First-principles data

AuRhFe₂ (P4/mmm, No. 123) / PBEsol / electronic density of states near the Fermi level (within about 0.4 eV): 0.829 states/eV per atom / near-E_F spin polarization: -30.88 % / largest local spin magnetic moment μ_spin: 2.920 μB
φ-In₂Ag (I4/mcm, No. 140), Be(In) center, substituted fraction x = 1/16 / MS-PBEl / electronic density of states near the Fermi level (within about 0.4 eV): 0.361 states/eV per atom
V₂WTaSe₈ (Imm2, No. 44), Sc(V) center, substituted fraction x = 1/4 / rVV10 / electronic density of states near the Fermi level (within about 0.4 eV): 0.585 states/eV per atom / near-E_F spin polarization: 19.91 % / cell spin magnetic moment: 2.417 μB / largest local spin magnetic moment μ_spin: 0.819 μB
rhombohedral antimony (R3̄m, No. 166), Cu(Sb) center, substituted fraction x = 1/32 / PBEsol / electronic density of states near the Fermi level (within about 0.4 eV): 0.351 states/eV per atom
Al₂Ti (Cmmm, No. 65), Na(Ti) center, substituted fraction x = 1/12 / SOGGA / electronic density of states near the Fermi level (within about 0.4 eV): 0.506 states/eV per atom
Sn3Ge4C (P3m1), neutral Sn vacancy (site 1 of 3), 32-atom cell / OFR2 / electronic density of states near the Fermi level (within about 0.4 eV): 0.217 states/eV per atom
In₅Rh (I4/mcm, No. 140) / HSE12 / electronic density of states near the Fermi level (within about 0.4 eV): 0.345 states/eV per atom
Y₃Ca (P6₃/mmc, No. 194), Ba(Ca) center, substituted fraction x = 1/6 / r²SCAN / electronic density of states near the Fermi level (within about 0.4 eV): 1.729 states/eV per atom
CoMn₂Ba₃O₉ (R3m, No. 160), V(O)⁰ center (site 2 of 3), 30-atom supercell / r²SCAN (remark: doubtful: the average over energy may be far from the value at the Fermi level itself, and can even change the other way) / electronic density of states near the Fermi level (within about 0.4 eV): 0.216 states/eV per atom / near-E_F spin polarization: -27.22 %
Nb₁₂TaSb₃ (Pmmm, No. 47), Ti(Nb) center (site 3 of 5), 8.33% Ti doping / HISS / electronic density of states near the Fermi level (within about 0.4 eV): 0.580 states/eV per atom
AlPtMo₅Ti (Pmm2, No. 25) / SOGGA / electronic density of states near the Fermi level (within about 0.4 eV): 0.955 states/eV per atom
Mg2BiO4 (I41/amd), neutral C interstitial, 28-atom cell / PBEsol / electronic density of states near the Fermi level (within about 0.4 eV): 0.001 states/eV per atom
GaMn₈Ti₃ (P3m1, No. 156), Sc(Ti) center (next to 1 Ga, 12 Mn and 3 Ti), substituted fraction x = 1/9 / HSE06 (remark: doubtful: the cell isn't fully relaxed) / electronic density of states near the Fermi level (within about 0.4 eV): 0.562 states/eV per atom
delafossite CoPdO₂ (R3̄m, No. 166), Re(Co) center, substituted fraction x = 1/7 / HSE06 / electronic density of states near the Fermi level (within about 0.4 eV): 0.141 states/eV per atom / near-E_F spin polarization: -12.61 % / cell spin magnetic moment: 2.98 μB / largest local spin magnetic moment μ_spin: 1.700 μB
Pt2CuAl (P4/mmm), Si substituting for Al, 1 in 8 / PBEsol / electronic density of states near the Fermi level (within about 0.4 eV): 0.210 states/eV per atom
In₂AuSrGe (I4mm, No. 107), Y(Sr) center, substituted fraction x = 1/5 / r²SCAN / electronic density of states near the Fermi level (within about 0.4 eV): 0.289 states/eV per atom
Ba2Pd6SiP (R-3m), neutral Ba vacancy, 30-atom cell / HSE06 / electronic density of states near the Fermi level (within about 0.4 eV): 0.220 states/eV per atom
Mo₁₂VTa₁₉ (I4mm, No. 107) / optB86b-vdW / electronic density of states near the Fermi level (within about 0.4 eV): 0.905 states/eV per atom
GaNi₂La₂ (P4/mbm, No. 127), Au(Ni) center, substituted fraction x = 1/12 / HSE06 / electronic density of states near the Fermi level (within about 0.4 eV): 0.534 states/eV per atom
Co₂VSi₃ (R3m, No. 160), Ir(Co) center (next to 5 Si and 3 V), substituted fraction x = 1/8 / v2-sregTM / electronic density of states near the Fermi level (within about 0.4 eV): 0.508 states/eV per atom
AlAuV₄C₂ (P6̄m2, No. 187), Vac(Al)⁰ center, 32-atom supercell / r²SCAN / electronic density of states near the Fermi level (within about 0.4 eV): 0.602 states/eV per atom
NbTa₃Hf₃C₇ (P1, No. 1), Cl(C) center (site 4 of 7), substituted fraction x = 1/14 / rev-vdW-DF2 / electronic density of states near the Fermi level (within about 0.4 eV): 0.296 states/eV per atom
SnY₄Te₄ (C2/m, No. 12), Cd(Y) center (next to 1 Sn and 5 Te), 4.17% Cd doping / LDA / electronic density of states near the Fermi level (within about 0.4 eV): 0.200 states/eV per atom
Zn₃Y₆Si₂Ge (C2/m, No. 12) / r²SCAN+D3(BJ) / electronic density of states near the Fermi level (within about 0.4 eV): 0.457 states/eV per atom / mixing enthalpy with respect to P4/mmm Y₂ZnSi and P4/mmm Y₂ZnGe: 0.063 meV atom⁻¹
LaTiSb2 (P4/nmm), neutral La vacancy, 32-atom cell / PBEsol / electronic density of states near the Fermi level (within about 0.4 eV): 0.804 states/eV per atom
ZrTiSe4 (P2/m), Rh substituting for Ti, 25% Rh / HSE06+D3(BJ) / electronic density of states near the Fermi level (within about 0.4 eV): 0.176 states/eV per atom
AuFe₄Ti (F4̄3m, No. 216) / r²SCAN (remark: doubtful) / electronic density of states near the Fermi level (within about 0.4 eV): 0.645 states/eV per atom / near-E_F spin polarization: -50.36 % / largest local spin magnetic moment μ_spin: 2.679 μB
AgAuPdSc (I4̄m2, No. 119) / HSE06 / electronic density of states near the Fermi level (within about 0.4 eV): 0.329 states/eV per atom
YbIn (Pm-3m), neutral He interstitial, 32-atom cell / PBEsol (remark: doubtful: the average over energy may be far from the value at the Fermi level itself, and can even change the other way) / electronic density of states near the Fermi level (within about 0.4 eV): 4.737 states/eV per atom
HfPt4Ni3 (C2/m), Al substituting for Ni (next to 4 Ni and 8 Pt), 1 in 12 / PBEsol (remark: doubtful: it relaxed to a cell whose proportions differ from the given one's by over 8%) / electronic density of states near the Fermi level (within about 0.4 eV): 1.054 states/eV per atom / near-E_F spin polarization: -17.96 % / cell spin magnetic moment: 3.566 μB / largest local spin magnetic moment μ_spin: 0.417 μB
AlZn₃Ag₄Ca₂ (C222, No. 21) / MGGAC (remark: doubtful) / electronic density of states near the Fermi level (within about 0.4 eV): 0.399 states/eV per atom
Al₂Ga₄Ca₃ (C2/m, No. 12), V(Ga)⁰ center (4-fold site), 27-atom supercell / r²SCAN / electronic density of states near the Fermi level (within about 0.4 eV): 0.349 states/eV per atom